formula; case; functional; remark; Rh 3d5/2 binding energy (referenced to the Fermi level, calibrated to one measured line) [eV]; Rh 3d5/2 BE shift from the substrate signal [eV]
clean (111) surface of rhodium; "surface Rh atom (bonded to 9 Rh, and to P of the adsorbate; 0.1 Å above the adsorbate-free surface's top heavy atom) beside reacted PH3 (split into HP (on Rh) and 2 × H (on Rh)), adsorption density 1.01 nm⁻²"; RPBE ΔSCF on r²SCAN+rVV10 geometries; "its lab check passed, but had no case like this; other products may be lower"; 307.10; -0.12